When trigonal KLiHfF6 (No. 163) is calculated with r2SCAN shifted to the HSE06 gap, the refractive index at long wavelengths is 1.41, the electronic permittivity is 1.99, the refractive index at 589 nm is 1.42, the birefringence at long wavelengths is 0.009, the birefringence at 589 nm is 0.009 and the Abbe number is 94. We ran r2SCAN+rVV10 shifted to the HSE06 gap on monoclinic Rb6AuH3Cl2 (No. 12) and found that its refractive index at long wavelengths is 1.71, its electronic permittivity is 2.94, its refractive index at 589 nm is 1.78, its birefringence at long wavelengths is 0.020, its birefringence at 589 nm is 0.035 and its Abbe number is 14. We ran r2SCAN shifted to the HSE06 gap on monoclinic LaCrO4Cl (No. 12) and found that its refractive index at long wavelengths is 2.03, its electronic permittivity is 4.11, its refractive index at 589 nm is 2.12, its birefringence at long wavelengths is 0.157, its birefringence at 589 nm is 0.180 and its Abbe number is 15. When monoclinic ZnMoO4 (No. 14) is calculated with r2SCAN shifted to the HSE06 gap, the refractive index at long wavelengths is 2.01, the electronic permittivity is 4.02, the refractive index at 589 nm is 2.06, the birefringence at long wavelengths is 0.020, the birefringence at 589 nm is 0.021 and the Abbe number is 28. We ran r2SCAN shifted to the HSE06 gap on monoclinic BaBeUN3 (No. 11) and found that its refractive index at long wavelengths is 2.42, its electronic permittivity is 5.85, its refractive index at 589 nm is 2.56, its birefringence at long wavelengths is 0.212, its birefringence at 589 nm is 0.234 and its onset of direct absorption at 1 per μm is 2.44 eV. We ran r2SCAN shifted to the HSE06 gap on orthorhombic Na3Cd2Cl7 (No. 36) and found that its refractive index at long wavelengths is 1.73, its electronic permittivity is 2.98, its refractive index at 589 nm is 1.76, its birefringence at long wavelengths is 0.002, its birefringence at 589 nm is 0.003 and its Abbe number is 35. We ran r2SCAN+U shifted to the HSE06 gap on triclinic Ca3CoRhO6 (No. 2) and found that its refractive index at long wavelengths is 2.32, its electronic permittivity is 5.38, its refractive index at 589 nm is 2.26, its birefringence at long wavelengths is 0.297, its birefringence at 589 nm is 1.167 and its onset of direct absorption at 1 per μm is 1.64 eV. We ran r2SCAN+U+rVV10 shifted to the HSE06 gap on triclinic KFe2Cl6 (No. 2) and found that its refractive index at long wavelengths is 1.86, its electronic permittivity is 3.47, its refractive index at 589 nm is 1.98, its birefringence at long wavelengths is 0.063, its birefringence at 589 nm is 0.208 and its onset of direct absorption at 1 per μm is 1.90 eV. When monoclinic Sr3YFe2O8 (No. 8) is calculated with r2SCAN+U shifted to the HSE06 gap, the refractive index at long wavelengths is 2.63, the electronic permittivity is 6.92, the birefringence at long wavelengths is 0.707, the birefringence at 589 nm is 0.353, the onset of direct absorption at 1 per μm is 1.30 eV and the calculated onset above band gap is 0.18 eV. We ran r2SCAN shifted to the HSE06 gap on SrY2O4 (Pnma) and found that its refractive index at long wavelengths is 1.91, its electronic permittivity is 3.63, its refractive index at 589 nm is 1.94, its birefringence at long wavelengths is 0.034, its birefringence at 589 nm is 0.036 and its Abbe number is 45. When tetragonal Rb2TlNpF8 (No. 119) is calculated with r2SCAN shifted to the HSE06 gap, the refractive index at long wavelengths is 1.65, the electronic permittivity is 2.71, the refractive index at 589 nm is 1.72, the birefringence at long wavelengths is 0.028, the birefringence at 589 nm is 0.051 and the onset of direct absorption at 1 per μm is 2.36 eV. We ran r2SCAN+U shifted to the HSE06 gap on triclinic SrCa7Mn6Cr2O23 (No. 1) and found that its refractive index at long wavelengths is 2.48, its electronic permittivity is 6.17, its refractive index at 589 nm is 2.42, its birefringence at long wavelengths is 0.221, its birefringence at 589 nm is 0.744 and its onset of direct absorption at 1 per μm is 1.70 eV. We ran r2SCAN shifted to the HSE06 gap on Sr4Sn4O11 (Pm) and found that its refractive index at long wavelengths is 2.26, its electronic permittivity is 5.09, its refractive index at 589 nm is 2.43, its birefringence at long wavelengths is 0.378, its birefringence at 589 nm is 0.539 and its onset of direct absorption at 1 per μm is 1.43 eV. When monoclinic Tb4OsBr4 (No. 15) is calculated with r2SCAN+rVV10 shifted to the HSE06 gap, the refractive index at long wavelengths is 2.91, the electronic permittivity is 8.45, the refractive index at 589 nm is 3.58, the birefringence at long wavelengths is 0.158, the birefringence at 589 nm is 1.010 and the onset of direct absorption at 1 per μm is 1.46 eV. When monoclinic Tl3Tb2HoTe6 (No. 12) is calculated with r2SCAN+rVV10 shifted to the HSE06 gap, the refractive index at long wavelengths is 3.01, the electronic permittivity is 9.08, the refractive index at 589 nm is 3.52, the birefringence at long wavelengths is 0.069, the birefringence at 589 nm is 0.067 and the onset of direct absorption at 1 per μm is 2.33 eV. When monoclinic FeV2Se4 (No. 8) is calculated with r2SCAN shifted to the HSE06 gap, the refractive index at long wavelengths is 4.15, the electronic permittivity is 17.3, the refractive index at 589 nm is 3.29, the birefringence at long wavelengths is 0.429, the birefringence at 589 nm is 0.209 and the onset of direct absorption at 1 per μm is 0.79 eV.